Computed values

With r2SCAN, we obtain for Li6Al (R-3m) a shear modulus of 9 GPa and a Young's modulus of 23 GPa. With r2SCAN+rVV10, we obtain for K2NiF4-type calcium orthogermanate a magnetic moment of 0.0 μB/atom. Calculations on Cu$_2$NiTeO$_6$ (I2$_1$2$_1$2$_1$) (element: Cu) with PBEsol+U+V (U and V by linear response) yield a largest moment of an atom by PBEsol+U+V of 1.69 μB. Calculations on the Ta$_8$Zn(301) surface (I4/mmm) with r2SCAN yield a surface energy of 2.5 J/m2. With r2SCAN+D4, we obtain for bismuth diselenide (BiSe$_2$) (R-3m) a density of 7.31 g/cm³, an energy above competing phases of 190 meV/atom and a states at Fermi level of 0.51 per eV per atom. With r2SCAN+rVV10, we obtain for SrY2O4 (Fd-3m) (no spin) a formation energy of -3.6 eV/atom. With HSE06, we obtain for AgAl$_3$As$_2$Te$_2$ (Cmm2) a complexity factor of the holes in HSE06 of 1.0, a hole mass in HSE06, in the lightest direction of 0.50 mₑ, a hole mass in HSE06, in the heaviest direction of 0.88 mₑ, a least vertical distance from the holes' band to the next, near its edge, in HSE06 of 0.03 eV, an assured complexity factor of the holes in HSE06 of 1.0 and an assured density-of-states mass of the holes in HSE06 of 0.60 mₑ. Calculations on SrLa9Sn2O18 (P-3) with HSE06 yield a magnetic moment of 0.0 μB/atom. Calculations on the α-lead dioxide(120) surface with r2SCAN+rVV10 yield a surface energy of 1.2 J/m2. Calculations on orthorhombic Ag$_3$Sn with PBEsol yield a magnetic moment of 0.0 μB/atom. Calculations on Li$_2$CdCl$_4$ (Imma) with r2SCAN+U, scaled to measurement yield an energy of Mn²⁺'s emission from r2SCAN+U of 1.97 eV. With HSE06, we obtain for Zn3SeS2 (P3m1) a strongest Raman line above 50 cm⁻¹ in HSE06 of 167 cm⁻¹, a scattering efficiency of the strongest Raman line above 50 cm⁻¹ in HSE06 of 20.4 10⁻⁹ per cm and steradian, a scattering efficiency of all the Raman lines above 50 cm⁻¹, longitudinal ones aside, in HSE06 of 41.5 10⁻⁹ per cm and steradian, a share of the strongest Raman line in the spectrum's area, in HSE06 of 49 % and a highest vibration at Γ, without the longitudinal shift, in HSE06 of 332 cm⁻¹. With the study of adsorption in BEEF-vdW (on RPBE's structures), we obtain for the (001) surface of Ta4BeB3 (Amm2) (slab: large) a spread of the adsorption energy of O over BEEF-vdW's ensemble of 0.18 eV. Calculations on HgBiAs (P3m1) with r2SCAN yield a density of 9.18 g/cm³, an energy above competing phases of 76 meV/atom, a cohesive energy of 1.82 eV/atom and a states at Fermi level of 0.23 per eV per atom. With r2SCAN, we obtain for Y$_{17}$Zr$_6$WO$_{36}$ (P1) (remark: the magnetic order is undecided) a magnetic moment of 0.0 μB/atom. Calculations on MgIrSi (Pnma) with r2SCAN yield a magnetic moment of 0.0 μB/atom. Calculations on SrZn$_2$As$_2$ (P-3m1) with G0W0 with spin-orbit coupling yield a calculated band gap of 1.2 eV. With r2SCAN, we obtain for DyNi₄P₃ (P4/mmm, no. 123) a density of 7.81 g/cm³, an energy above competing phases of 22 meV/atom and a states at Fermi level of 0.56 per eV per atom. With r2SCAN, we obtain for Bi16FeSn15O56 (P-1) (remark: the magnetic order is undecided) a largest atomic moment of 3.18 μB and a magnetisation of 0.04 T. Calculations on the Rh$_2$Pd$_{13}$(-113) surface (P-1) with the study of adsorption in HSE06 (starting from r2SCAN's structures) yield an adsorption energy of CO by HSE06 of -1.959 eV. Calculations on Ca3Ti2O7 (Cmc21) with r2SCAN yield a volume of 12 Å³/atom. Calculations on Th7Te12 (P-6) with r2SCAN+rVV10 yield a shear modulus of 34 GPa and a Young's modulus of 89 GPa. With r2SCAN+rVV10, we obtain for the wurtzite magnesium selenide(10-10) surface (P6$_3$mc) (atoms: as cut) a semilocal ionisation energy of 5.45 eV and a semilocal electron affinity of 1.99 eV. Calculations on Ge2TeSe (Pm) with r2SCAN+rVV10 yield a magnetic moment of 0.0 μB/atom. Calculations on In$_2$Ti$_2$O$_7$ (C2/m) with an optimally tuned hybrid (PBE-based) yield a tuned share of exact exchange at short range of 23.1 % and a spread of the Wannier function that it's tuned on of 1.07 Å². With r2SCAN, we obtain for MgAl2SiN4 (Pmn21) a mean surface energy of the equilibrium shape of 2.43 J/m², a share of the equilibrium shape on its main form of face of 34 %, a flatness of the equilibrium shape of 1.11 and a formation energy of a 5 nm particle of -1.285 eV per atom. With r2SCAN+D4, we obtain for the (0001) surface of SbTe (P-3m1) an ionization potential of 4.4 eV. With r2SCAN, we obtain for H-type lanthanum disilicate (P-1) a density of 5.09 g/cm³, an energy above competing phases of -45 meV/atom and a cohesive energy of 6.86 eV/atom. Measurements on La2Si2O7 (type G (pseudo-orthorhombic, P21/n), P21/c) find a density of 4.61 g/cm³ (powder, 293 K, pycnometer). With r2SCAN, we obtain for the (010) surface of yttrium fluorosulfide (YSF) (Cmcm) a surface energy of 0.4 J/m2. Calculations on Mn5Co3 (Cmmm) with r2SCAN yield a density of 7.66 g/cm³, an energy above competing phases of 53 meV/atom, a cohesive energy of 3.95 eV/atom and a states at Fermi level of 0.25 per eV per atom. Calculations on In$_2$SbTe (P4/mmm) with r2SCAN+rVV10 yield an elongation of the equilibrium shape of 1.02, a flatness of the equilibrium shape of 1, a mean surface energy of the equilibrium shape of 0.45 J/m², a formation energy of a 5 nm particle of -0.142 eV per atom, a sphericity of the equilibrium shape of 0.87 and a share of the equilibrium shape on {001} of 24.7 %. Calculations on Sc$_2$PtSi$_3$ (Amm2) with r2SCAN yield a magnetic moment of 0.0 μB/atom.